Computed values

We ran r²SCAN on a neutral V-on-Ti antisite in TiVFeCo [F-43m] (32-atom cell) (remark: doubtful) and found that its density of states within about 0.4 eV of the Fermi level is 0.774 states/eV per atom, its spin polarisation near the Fermi level is 51.82 %, its net spin moment of the cell is 14.98 μB and its largest spin moment on one atom is 1.713 μB.